Computed values

crystal	space group	functional	result
hexagonal Ca7 Pd3	No. 186	r²SCAN	mean Ca Bader volume 20.2 Å3; mean Pd Bader volume 50.7 Å3
orthorhombic F6 Ga1 Mg1 Rb1	No. 74	r²SCAN	average Rb Bader charge 0.94 e; average Mg Bader charge 1.80 e; average Ga Bader charge 2.21 e; average F Bader charge -0.83 e
rhombohedral Ca2 Ho1 O6 U1	No. 146	r²SCAN+U	effective mass of electrons 6.60 m0
monoclinic C₈H₈Cd₂N₁₆	No. 14	r²SCAN+SOC	VB spin splitting 0.00 meV; coefficient α of the SOC-induced valence-band spin splitting 0.00 eV Å; conduction-electron spin splitting 0.00 meV; spin-splitting strength α in the conduction band 0.00 eV Å